First-principles data

gas-phase proton-transfer reaction Rh(CH$_{2}$CHCH$_{2}$)(CO)$_{2}$ + PH$_{3}$ → Rh(PH$_{2}$)(CO)$_{2}$ + CH$_{3}$CHCH$_{2}$ | PBE0-D3(BJ)//ωB97X-D3(BJ) (remark: the same calculation in ωB97M-V missed its lab check on transition metals' reaction enthalpies) | reaction enthalpy at 298 K: 64.2 kJ/mol
gas-phase oxidative addition of HF to PtCl2(CO)2 to form PtHCl2F(CO)2 | PW6B95-D3(BJ)//ωB97X-D3(BJ) (remark: the same calculation in ωB97M-V missed its lab check on transition metals' reaction enthalpies) | reaction enthalpy at 298 K: 182.0 kJ/mol
gas-phase reaction AlCl3 + HBr → AlBrCl2 + HCl | r2SCAN-D4//ωB97X-D3(BJ) | reaction enthalpy at 298 K: 2.4 kJ/mol
gas-phase proton-transfer reaction MoOCl$_{2}$F$_{2}$ + HF → MoOClF$_{3}$ + HCl | PBE0-D3(BJ)//ωB97X-D3(BJ) (remark: the same calculation in ωB97M-V missed its lab check on transition metals' reaction enthalpies) | reaction enthalpy at 298 K: -10.9 kJ/mol
gas-phase ligand-exchange reaction RuF5 + TiCl4 → RuClF4 + TiCl3F | ωB97M-V//ωB97X-D3(BJ) (remark: not checked against measurements) | reaction enthalpy at 298 K: -87.1 kJ/mol | Gibbs energy of reaction at 100 °C and 1 bar: -90.8 kJ/mol | Gibbs energy of reaction at 200 °C and 1 bar: -92.0 kJ/mol | Gibbs energy of reaction at 300 °C and 1 bar: -93.2 kJ/mol | Gibbs energy of reaction at 400 °C and 1 bar: -94.4 kJ/mol
gas-phase addition MoO2Cl2 + SiH3N(CH3)2 → MoO(N(CH3)2)(SiH3O)Cl2 | PW6B95-D3(BJ)//ωB97X-D3(BJ) (remark: not checked against measurements) | reaction enthalpy at 298 K: -81.2 kJ/mol
bimolecular gas-phase insertion step GeH$_{2}$ + SiHCl$_{3}$ → GeH$_{2}$ClSiHCl$_{2}$ | r2SCAN-D4//ωB97X-D3(BJ) | reaction enthalpy at 298 K: -159.1 kJ/mol
gas-phase protonolysis Al(CH$_{3}$CH(CH$_{3}$)O)(CH$_{3}$)$_{2}$ + CH$_{3}$SH → Al(CH$_{3}$CH(CH$_{3}$)O)(CH$_{3}$S)(CH$_{3}$) + CH$_{4}$ | PBE0-D3(BJ)//ωB97X-D3(BJ) | reaction enthalpy at 298 K: -107.9 kJ/mol
ZrH$_{2}$Cl$_{2}$ + BH$_{3}$ → ZrH$_{3}$Cl + BH$_{2}$Cl (gas-phase ligand exchange) | PBE0-D3(BJ)//ωB97X-D3(BJ) (remark: not checked against measurements) | reaction enthalpy at 298 K: 117.1 kJ/mol
gas-phase abstraction Ru(chd)(CO)3 + Br → Ru(cyclo[CH2CHCHCHCHCH])(CO)3 + HBr, chd: 1,3-cyclohexadiene | PW6B95-D3(BJ)//ωB97X-D3(BJ) (remark: the same calculation in ωB97M-V missed its lab check on transition metals' reaction enthalpies) | reaction enthalpy at 298 K: -6.7 kJ/mol
bimolecular gas-phase insertion step GeH$_{2}$ + SiHCl$_{3}$ → GeH$_{3}$SiCl$_{3}$ | PBE0-D3(BJ)//ωB97X-D3(BJ) | reaction enthalpy at 298 K: -191.5 kJ/mol
RhHF$_{5}$ + SiH$_{4}$ → RhH$_{2}$F$_{4}$ + SiH$_{3}$F (gas-phase ligand exchange) | r2SCAN-D4//ωB97X-D3(BJ) (remark: not checked against measurements; a species has a lower, rearranged form; a species is a high-lying quartet, not what would really form) | reaction enthalpy at 298 K: -121.1 kJ/mol
protonolysis reaction SnCl4 + (CH3)2NNH2 → Sn(CH3N(CH3)NH)Cl3 + HCl in the gas phase | ωB97M-V//ωB97X-D3(BJ) | reaction enthalpy at 298 K: 57.2 kJ/mol | Gibbs energy of reaction at 100 °C and 1 bar: 61.5 kJ/mol | Gibbs energy of reaction at 200 °C and 1 bar: 63.2 kJ/mol | Gibbs energy of reaction at 300 °C and 1 bar: 64.9 kJ/mol | Gibbs energy of reaction at 400 °C and 1 bar: 66.4 kJ/mol
gas-phase abstraction Ru(EtCp)(dmpd) + F → Ru(CH3C(CH2)CHC(CH2)CH2)(EtCp) + HF, dmpd: 2,4-dimethylpentadienyl | ωB97M-V//ωB97X-D3(BJ) (remark: this method missed its lab check on transition metals' reaction enthalpies) | reaction enthalpy at 298 K: -164.1 kJ/mol | Gibbs energy of reaction at 100 °C and 1 bar: -173.0 kJ/mol | Gibbs energy of reaction at 200 °C and 1 bar: -175.0 kJ/mol | Gibbs energy of reaction at 300 °C and 1 bar: -176.9 kJ/mol | Gibbs energy of reaction at 400 °C and 1 bar: -178.8 kJ/mol
bimolecular gas-phase insertion step SiHCl + SiH$_{3}$N(CH$_{3}$)$_{2}$ → CH$_{3}$N(CH$_{3}$)SiH$_{2}$SiH$_{2}$Cl | CCSD(T)//ωB97X-D3(BJ) | reaction enthalpy at 298 K: -182.3 kJ/mol
Co(acac)2(g) + Cl(g) → Co(CH$_{3}$C(O)CHC(CH$_{2}$)O)(acac)(g) + HCl(g), acac: acetylacetonate | PW6B95-D3(BJ)//ωB97X-D3(BJ) (remark: the same calculation in ωB97M-V missed its lab check on transition metals' reaction enthalpies) | reaction enthalpy at 298 K: -43.1 kJ/mol
gas-phase proton-transfer reaction MoO$_{2}$I$_{2}$ + H$_{2}$O$_{2}$ → MoO$_{2}$(OOH)I + HI | PW6B95-D3(BJ)//ωB97X-D3(BJ) (remark: the same calculation in ωB97M-V missed its lab check on transition metals' reaction enthalpies) | reaction enthalpy at 298 K: 21.8 kJ/mol
WH$_{2}$F$_{4}$ + AlH$_{3}$ → WH$_{3}$F$_{3}$ + AlH$_{2}$F (gas-phase ligand exchange) | PW6B95-D3(BJ)//ωB97X-D3(BJ) (remark: not checked against measurements) | reaction enthalpy at 298 K: -99.6 kJ/mol
gas-phase ligand exchange Rh(MeCp)(chd) + AlCl3 → Rh(chd)Cl + Al(MeCp)Cl2, chd: 1,3-cyclohexadiene | r2SCAN-D4//ωB97X-D3(BJ) (remark: not checked against measurements) | reaction enthalpy at 298 K: 131.0 kJ/mol
gas-phase ligand exchange AlH(CH3)2 + Si(CH3)3(N(CH3)2) → AlH(N(CH3)2)(CH3) + Si(CH3)4 | r2SCAN-D4//ωB97X-D3(BJ) (remark: not checked against measurements) | reaction enthalpy at 298 K: -46.9 kJ/mol
the gas-phase protolysis SiHCl2NH2 + NH3 → SiHCl(NH2)2 + HCl | PW6B95-D3(BJ)//ωB97X-D3(BJ) | reaction enthalpy at 298 K: 27.4 kJ/mol
gas-phase ligand exchange between Sb(N(CH$_{3}$)$_{2}$)3 and SiH$_{2}$Cl$_{2}$ giving Sb(N(CH$_{3}$)$_{2}$)2Cl and SiH$_{2}$ClN(CH$_{3}$)$_{2}$ | ωB97M-V//ωB97X-D3(BJ) (remark: not checked against measurements) | reaction enthalpy at 298 K: -62.1 kJ/mol | Gibbs energy of reaction at 100 °C and 1 bar: -69.1 kJ/mol | Gibbs energy of reaction at 200 °C and 1 bar: -70.8 kJ/mol | Gibbs energy of reaction at 300 °C and 1 bar: -72.4 kJ/mol | Gibbs energy of reaction at 400 °C and 1 bar: -74.0 kJ/mol
gas-phase formation of Ir(SiCl$_{3}$)(CO)$_{3}$ and HCl from IrCl(CO)$_{3}$ and SiHCl$_{3}$ by silylation | ωB97M-V//ωB97X-D3(BJ) (remark: not checked against measurements) | reaction enthalpy at 298 K: 13.8 kJ/mol | Gibbs energy of reaction at 100 °C and 1 bar: 22.4 kJ/mol | Gibbs energy of reaction at 200 °C and 1 bar: 25.2 kJ/mol | Gibbs energy of reaction at 300 °C and 1 bar: 28.1 kJ/mol | Gibbs energy of reaction at 400 °C and 1 bar: 30.9 kJ/mol
gas-phase proton-transfer reaction B(CH$_{3}$)$_{3}$ + HBr → BBr(CH$_{3}$)$_{2}$ + CH$_{4}$ | CCSD(T)//ωB97X-D3(BJ) | reaction enthalpy at 298 K: -90.4 kJ/mol